DFT results

crystal	space group	system	theory	remark	result
alpha-quartz SiO2	P3_221	pair made of C incorporated on the O sublattice and N incorporated on the O sublattice, charge 0, spin 1/2, about C1 symmetry, nucleus: O with 2 Si at 1.61 to 1.62 Å, 2.81 Å from the atom with the most spin	HSE06	-	isotropic ¹⁷O hyperfine constant A_iso -24.2 MHz; b(¹⁷O) in A∥ = a + 2b -2.52 MHz; electric quadrupole interaction constant eQV_zz/h of O-17 -5.49 MHz; quadrupole asymmetry parameter 0.14; local spin population from Voronoi analysis 0.020 electrons; spin-up minus spin-down s occupation in the atom's PAW sphere 0.003 electrons
amorphous InGaZnO4 quenched at 3 K/ps	-	O atom (bonded to 2 In, 1 Ga and 1 Zn at 1.89 to 2.43 Å), defect-free quenched configuration #2	LAK on r²SCAN geometries	such values missed their lab check; a learned potential made the glass	¹⁷O QCC (C_Q) 2.70 MHz